First-principles data

Formula  Space group  Functional  Formation energy [eV atom⁻¹]
As3 Cd1 Cs1 O6  R3, #146  PBEsol  -1.25
Hf6ZrC7  R-3m  PBE  -1.00
ordered CsTa0.5Nb0.5O3  Fm-3m, #225  r2SCAN  -2.58
Ge2 Pb1 Si7  R3m, #160  PBE  0.16